Computed values

KBeAs (Cmcm)
functional: HSE
atomic volume: 26.7 Å³/atom